an O vacancy in a stack of amorphous SiO2 between TaN(001) electrodes with 4.0 more O per nm², 5.9 Å from the electrode's outer plane at interface 1, in the amorphous SiO2, at a site bonded to 2 Si, 8.0×10¹³ per cm² / HSE06 hybrid DFT (remark: one site in one model; in the electrode's N vacancy, the O ends in a void beside the site; not checked against measurements) / scavenging energy for moving this site's O to an interstitial site inside the electrode (negative = favourable): 4.98 eV / reaction energy for O scavenging from this site by an existing N vacancy in the electrode (negative = exothermic): 4.66 eV